First-principles data

[r2SCAN + Landauer transport] the hcp Ru(0001) / 7.3 Cl atoms per nm² / CsCl-type NiAl(110) junction, listed from the bottom up, matched at 13:7 surface cells, strained by up to 1.1%, close-packed rows parallel (remark: this method missed its lab check on sharp joins of pure metals; an idealized interface; a lower structure may exist): AR = 2.47 fΩ m², mean electron reflection probability for incidence from the lower Ru = 81.8 %, mean interface reflection probability for electrons from the upper NiAl = 70.1 %, conductance per area from the Landauer formula = 0.3078 ×10¹⁵ S/m²
[LAK + Landauer transport] asymmetric Σ9 [1-10] (11 11 -1)//(-1-11) tilt boundary in face-centered cubic aluminum (remark: the same calculation in r2SCAN missed its lab check): AR = 0.444 fΩ m², average reflection probability R for electrons incident from the (11 11 -1) grain = 36.9 %, average reflection probability R for electrons incident from the (-1-11) grain = 38.3 %, conductance per area from the Landauer formula = 0.8464 ×10¹⁵ S/m²
[PBEsol with spin–orbit coupling + Landauer transport] asymmetric 46.8° grain boundary (1 -12 8)/(14 -3 2) (Σ19) in fcc Ir (remark: the same calculation in r2SCAN missed its lab check): AR = 0.542 fΩ m², average reflection probability R for electrons incident from the (1 -12 8) grain = 51.2 %, average reflection probability R for electrons incident from the (14 -3 2) grain = 51.4 %, conductance per area from the Landauer formula = 0.9469 ×10¹⁵ S/m²
[PBEsol + Landauer transport] MnP-type NiSi(010) / 4 atomic planes of hcp Ru(0001) / MnP-type NiSi(010) junction, bottom-up layer order, 3:13:3 surface meshes in the common cell, largest strain 2.8%, in-plane misorientation of close-packed rows 3° between layers 1 and 2 and 3° between layers 2 and 3 (remark: the same calculation in r2SCAN missed its lab check on sharp joins of pure metals; an idealized interface; a lower structure may exist): AR = 2.93 fΩ m², mean electron reflectivity = 62.1 %, conductance per area from the Landauer formula = 0.2119 ×10¹⁵ S/m²
[LAK + Landauer transport] the asymmetric 41.0° grain boundary (1 -11 7)/(3 -3 1) (Σ57) in fcc Rh (remark: the same calculation in r2SCAN missed its lab check): AR = 0.416 fΩ m², average reflection probability R for electrons incident from the (1 -11 7) grain = 49.8 %, average reflection probability R for electrons incident from the (3 -3 1) grain = 48.9 %, conductance per area from the Landauer formula = 1.186 ×10¹⁵ S/m²
[PBEsol with spin–orbit coupling + Landauer transport] the fcc Cu(111) / fluorite PtAl2(110) junction, listed from the bottom up, matched at 14:3 surface cells, strained by up to 2.4%, each crystal's close-packed rows turned from the last one's by 4° (remark: the same calculation in r2SCAN missed its lab check on sharp joins of pure metals; an idealized interface): AR = 0.475 fΩ m², mean electron reflection probability for incidence from the lower Cu = 41.2 %, mean interface reflection probability for electrons from the upper PtAl2 = 21.4 %, conductance per area from the Landauer formula = 0.6582 ×10¹⁵ S/m²
[LAK + Landauer transport] twin boundary on the (112) plane of MnP-type NiSi (remark: the same calculation in r2SCAN missed its lab check on pure metals' clean boundaries): AR = 2.10 fΩ m², mean electron reflectivity = 55.2 %, conductance per area from the Landauer formula = 0.2620 ×10¹⁵ S/m²
[r2SCAN + Landauer transport] asymmetric 40.5° grain boundary (5 -14 3)/(-5 -13 6) (Σ23) in fcc Ag (remark: this method missed its lab check): AR = 0.196 fΩ m², mean electron reflectivity = 14.6 %, conductance per area from the Landauer formula = 0.7456 ×10¹⁵ S/m²
[PBEsol + Landauer transport] Σ13 (31-40)[0001] symmetric tilt grain boundary in hcp Re (remark: the same calculation in r2SCAN missed its lab check): AR = 1.61 fΩ m², mean electron reflectivity = 64.9 %, conductance per area from the Landauer formula = 0.4036 ×10¹⁵ S/m²
[r2SCAN + Landauer transport] two CsCl-type IrAl(110) electrodes joined by 7.9 C atoms per nm², bottom-up layer sequence, 0° between close-packed rows (remark: this method missed its lab check on sharp joins of pure metals; an idealized interface; a lower structure may exist): AR = 6.00 fΩ m², mean electron reflectivity = 64.9 %, conductance per area from the Landauer formula = 0.1082 ×10¹⁵ S/m²
[LDA + Landauer transport] the B20 CoSi(001) / 28.6 O atoms per nm² / B20 CoSi(001) junction, listed from the bottom up, close-packed rows parallel (remark: the same calculation in r2SCAN missed its lab check on sharp joins of pure metals; an idealized interface; may not be converged; sensitive to the cell, as the crystal has few channels; tunneling, so only an order of magnitude; its magnetic state is unsure; a lower structure may exist): AR = 2190 fΩ m², mean electron reflectivity = 99.4 %, conductance per area from the Landauer formula = 0.0004534 ×10¹⁵ S/m²
[PBEsol + Landauer transport] the fcc Cu(111) / R-3m CaSi2(11-20) junction, listed from the bottom up, matched at 12:1 surface cells, strained by up to 1.4%, each crystal's close-packed rows turned from the last one's by 1° (remark: the same calculation in r2SCAN missed its lab check on sharp joins of pure metals; an idealized interface): AR = 4.50 fΩ m², mean electron reflection probability for incidence from the lower Cu = 87.7 %, mean interface reflection probability for electrons from the upper CaSi2 = 36.2 %, conductance per area from the Landauer formula = 0.1375 ×10¹⁵ S/m²
[PBEsol + Landauer transport] FeB-type TiSi(010) / 4 atomic planes of hcp Ru(0001) / FeB-type TiSi(010) junction, bottom-up layer order, 3:15:3 surface meshes in the common cell, largest strain 2.1%, in-plane misorientation of close-packed rows 8° between layers 1 and 2 and 8° between layers 2 and 3 (remark: the same calculation in r2SCAN missed its lab check on sharp joins of pure metals; an idealized interface; a lower structure may exist): AR = 7.28 fΩ m², mean electron reflectivity = 65.6 %, conductance per area from the Landauer formula = 0.09005 ×10¹⁵ S/m²
[PBEsol with spin–orbit coupling + Landauer transport] (112)[1-10] symmetric tilt grain boundary in C11b WSi2 (remark: the same calculation in r2SCAN missed its lab check on pure metals' clean boundaries; sensitive to the cell, as the crystal has few channels): AR = 10.2 fΩ m², mean electron reflectivity = 61.1 %, conductance per area from the Landauer formula = 0.05978 ×10¹⁵ S/m²
[LAK + Landauer transport] Ru(0001)/Cl/Ru(0001) sandwich (hcp Ru, 3.5 Cl atoms per nm²), bottom-up layer sequence, 0° between close-packed rows (remark: the same calculation in r2SCAN missed its lab check on sharp joins of pure metals; an idealized interface; a lower structure may exist): AR = 0.396 fΩ m², mean electron reflectivity = 40.3 %, conductance per area from the Landauer formula = 1.019 ×10¹⁵ S/m²
[PBEsol + Landauer transport] bcc Mo(110) / 4 atomic planes of hcp Ti(0001) / hcp Ru(0001) junction, bottom-up layer order, 11:10:12 surface meshes in the common cell, largest strain 3.6%, in-plane misorientation of close-packed rows 0° between layers 1 and 2 and 28° between layers 2 and 3 (remark: the same calculation in r2SCAN missed its lab check on sharp joins of pure metals; an idealized interface): AR = 2.46 fΩ m², mean electron reflection probability for incidence from the lower Mo = 73.9 %, mean electron reflectance for downward incidence from the upper Ru = 81.1 %, conductance per area from the Landauer formula = 0.3156 ×10¹⁵ S/m²
[PBEsol + Landauer transport] the C11b WSi2(110) / 4 atomic planes of hcp Ru(0001) / C11b WSi2(110) junction, listed from the bottom up, matched at 1:3:1 surface cells, strained by up to 2.5%, close-packed rows parallel (remark: the same calculation in r2SCAN missed its lab check on sharp joins of pure metals; an idealized interface; sensitive to the cell, as the crystal has few channels; a lower structure may exist): AR = 11.0 fΩ m², mean electron reflectivity = 60.5 %, conductance per area from the Landauer formula = 0.05502 ×10¹⁵ S/m²
[PBEsol + Landauer transport] the fcc Cu(111) / one sheet of 2H-TaS2 / fcc Cu(111) junction, listed from the bottom up, matched at 12:7:12 surface cells, strained by up to 0.4%, each crystal's close-packed rows turned from the last one's by 11° then 11°, the two leads aligned, taking the sheet's zigzag rows (remark: the same calculation in r2SCAN missed its lab check on sharp joins of pure metals; an idealized interface): AR = 6.05 fΩ m², mean electron reflectivity = 87.2 %, conductance per area from the Landauer formula = 0.1440 ×10¹⁵ S/m²
[LAK + Landauer transport] Σ73 (981)[-111] symmetric tilt grain boundary in bcc W (remark: the same calculation in r2SCAN missed its lab check): AR = 1.04 fΩ m², mean electron reflectivity = 42.3 %, conductance per area from the Landauer formula = 0.4058 ×10¹⁵ S/m²
[r2SCAN + Landauer transport] symmetric [001] tilt boundary Σ5(310) in fcc Cu (remark: this method missed its lab check): AR = 0.153 fΩ m², mean electron reflectivity = 14.9 %, conductance per area from the Landauer formula = 0.9739 ×10¹⁵ S/m²
[PBEsol + Landauer transport] the fcc Ir(111) / 2 atomic planes of hcp Ru(0001) / fcc Ir(111) junction, listed from the bottom up, strained by up to 0.4%, close-packed rows parallel, the two leads aligned (remark: the same calculation in r2SCAN missed its lab check on sharp joins of pure metals; an idealized interface): AR = 0.291 fΩ m², mean electron reflectivity = 35.8 %, conductance per area from the Landauer formula = 1.232 ×10¹⁵ S/m²
[LAK + Landauer transport] Σ11 (332)[1-10] symmetric tilt grain boundary in bcc Mo (remark: the same calculation in r2SCAN missed its lab check): AR = 0.959 fΩ m², mean electron reflectivity = 52.6 %, conductance per area from the Landauer formula = 0.5484 ×10¹⁵ S/m²
[r2SCAN + Landauer transport] the Σ7 (321)[-111] symmetric tilt grain boundary in fcc Au (remark: this method missed its lab check): AR = 0.258 fΩ m², mean electron reflectivity = 18.5 %, conductance per area from the Landauer formula = 0.7173 ×10¹⁵ S/m²
[r2SCAN + Landauer transport] the hcp Ru(0001) / Lu-terminated C15 Al2Lu(111) junction, listed from the bottom up, matched at 4:1 surface cells, strained by up to 0.4%, close-packed rows parallel (remark: this method missed its lab check on sharp joins of pure metals; an idealized interface): AR = 2.65 fΩ m², mean electron reflection probability for incidence from the lower Ru = 84.6 %, mean interface reflection probability for electrons from the upper Al2Lu = 51.1 %, conductance per area from the Landauer formula = 0.2559 ×10¹⁵ S/m²
[PBEsol with spin–orbit coupling + Landauer transport] hcp Ru(0001) / C11b Re2Al(103) junction, stacking listed from the bottom, 18:6 coincidence supercell, up to 2.8% strain, close-packed rows aligned (remark: the same calculation in r2SCAN missed its lab check on sharp joins of pure metals; an idealized interface; a lower structure may exist): AR = 1.50 fΩ m², mean electron reflection probability for incidence from the lower Ru = 76.6 %, mean interface reflection probability for electrons from the upper Re2Al = 37.9 %, conductance per area from the Landauer formula = 0.3826 ×10¹⁵ S/m²
[r2SCAN + Landauer transport] the asymmetric 52.2° grain boundary (5 -11 3)/(-5 -9 7) (Σ31) in L12 Al3Sc (remark: this method missed its lab check on pure metals' clean boundaries): AR = 1.91 fΩ m², average reflection probability R for electrons incident from the (5 -11 3) grain = 52.3 %, average reflection probability R for electrons incident from the (-5 -9 7) grain = 51.1 %, conductance per area from the Landauer formula = 0.2713 ×10¹⁵ S/m²
[r2SCAN + Landauer transport] W (bcc)–NbSi2 (C40) heterojunction with (110)/(0001) interface planes, bottom-to-top order, 11:4 surface-cell match, maximum strain 2.1%, 11° twist between close-packed rows of successive crystals (remark: this method missed its lab check on sharp joins of pure metals; an idealized interface): AR = 2.84 fΩ m², mean electron reflection probability for incidence from the lower W = 74.3 %, mean interface reflection probability for electrons from the upper NbSi2 = 41.8 %, conductance per area from the Landauer formula = 0.2042 ×10¹⁵ S/m²
[LAK + Landauer transport] the Σ13 (320)[001] symmetric tilt grain boundary in bcc Ta (remark: the same calculation in r2SCAN missed its lab check): AR = 0.655 fΩ m², mean electron reflectivity = 51.8 %, conductance per area from the Landauer formula = 0.7914 ×10¹⁵ S/m²
[r2SCAN + Landauer transport] (20-23)[1-210] symmetric tilt grain boundary in AlB2-type TiB2 (remark: this method missed its lab check on pure metals' clean boundaries): AR = 4.97 fΩ m², mean electron reflectivity = 61.5 %, conductance per area from the Landauer formula = 0.1236 ×10¹⁵ S/m²
[r2SCAN + Landauer transport] the bcc W(110) / Al-terminated θ-CuAl2(110) junction, listed from the bottom up, matched at 11:4 surface cells, strained by up to 2.3%, each crystal's close-packed rows turned from the last one's by 13° (remark: this method missed its lab check on sharp joins of pure metals; an idealized interface; may not be converged; a lower structure may exist): AR = 2.97 fΩ m², mean electron reflection probability for incidence from the lower W = 69.4 %, mean interface reflection probability for electrons from the upper CuAl2 = 72.5 %, conductance per area from the Landauer formula = 0.2389 ×10¹⁵ S/m²
[PBEsol + Landauer transport] the (11-22)[1-100] symmetric tilt grain boundary in hcp Hf (remark: the same calculation in r2SCAN missed its lab check): AR = 3.12 fΩ m², mean electron reflectivity = 62.8 %, conductance per area from the Landauer formula = 0.2011 ×10¹⁵ S/m²
[PBEsol + Landauer transport] Au-rich antiphase boundary on (1 1 1) with displacement vector 1/2[1 0 0] in fluorite AuAl2 (remark: the same calculation in r2SCAN missed its lab check on pure metals' clean boundaries): AR = 0.855 fΩ m², mean electron reflectivity = 39.5 %, conductance per area from the Landauer formula = 0.4619 ×10¹⁵ S/m²